Task: estimate the DFT-r2SCAN result for Sr23PtNb4O32 in Cm.
Answer: density 4.94 g/cm³, energy above competing phases 49 meV/atom and cohesive energy 5.70 eV/atom

Task: estimate the DFT-r2SCAN result for Sc2ZrN3 in P-3m1.
Answer: net moment 0.00 μB per atom

Q: What does DFT-r2SCAN give for KCu4(PO4)3 in P-1?
A: The largest atomic moment is 0.71 μB, the magnetisation is 0.00 T and the lead of parallel spins over the best other order is -9 meV per magnetic atom.

Task: estimate the the study of doping limits (r²SCAN+rVV10, against HSE06's band edges) result for BeGeAs2 in I-42d.
Answer: n-type doping limit below the conduction-band bottom 0.13 eV and p-type doping limit above the valence-band top -0.47 eV

Q: What does DFT-r2SCAN give for W2Al3Ge in P1?
A: The elongation of the equilibrium shape is 1.08, the flatness of the equilibrium shape is 1.01, the share of the equilibrium shape on its main form of face is 20 %, the mean surface energy of the equilibrium shape is 1.958 J/m², the formation energy of a 5 nm particle is 0.143 eV per atom and the sphericity of the equilibrium shape is 0.94.

Task: estimate the DFT-r2SCAN result for a neutral N vacancy in YTaN2 in Pnma.
Answer: change of the net moment by a vacancy 0.00 μB

Q: What does DD-RSH-CAM with spin-orbit coupling give for CsCd4As3 in P4/mmm?
A: The calculated band gap is 0.84 eV.

Task: estimate the DFT-r2SCAN result for Zr3TaSi2 in Fmm2.
Answer: energy of formation -0.76 eV per atom

Task: estimate the DFT-r2SCAN result for the (10-10) surface of Hf5Ga3 in P63/mcm.
Answer: work function 4.77 eV

Q: What does DFT-r2SCAN give for TaCo2Al5 in I4/mmm?
A: The elongation of the equilibrium shape is 1, the flatness of the equilibrium shape is 1.09, the mean surface energy of the equilibrium shape is 2.136 J/m², the formation energy of a 5 nm particle is -0.199 eV per atom and the sphericity of the equilibrium shape is 0.94.

Task: estimate the DFT-HSE06 result for CaYO2(O2) in Cm.
Answer: calculated band gap 2.04 eV

Q: What does the study of a defect (r²SCAN+rVV10, against HSE06's band edges) give for interstitial Cu in tetradymite-type Bi2Te2Se in R-3m?
A: The defect's formation energy in mid-gap, under the growth that favours it is 0.41 eV and the interstitial's formation energy in mid-gap, from its element is 0.41 eV.

Q: What does r²SCAN+D4 give for silicon monotelluride (SiTe) in Cmc2_1?
A: The shear modulus is 17 GPa and the Young's modulus is 43 GPa.

Q: What does HSE06+D3 give for CZTS (Cu2ZnSnS4) in I-4?
A: The calculated least direct gap is 1.54 eV, the calculated band gap with spin-orbit coupling is 1.54 eV, the density is 4.71 g/cm³ and the energy above competing phases is -19 meV/atom.
In the lab, it shows a density of 4.61 g/cm³ (tetragonal).

Task: estimate the DFT-PBEsol result for La3Ga in Pm-3m.
Answer: net moment 0.00 μB per atom

Q: What does DFT-r2SCAN give for Ti3CN2 in Immm?
A: The calculated band gap is 0.00 eV.